DFT results

According to DFT (PBE), cubic Sn3ZnO4 (Pm-3m) has a calculated VBM–CBM gap of 0.00 eV.